First-principles data

Compound	Space group	Functional	Mean separation ⟨d⟩ between tellurium and its 7 closest neighbors [Å]	Mean separation ⟨d⟩ between selenium and its 7 closest neighbors [Å]
Cd2Na4S2TeSe	Cm, monoclinic	r2SCAN	3.095	3.020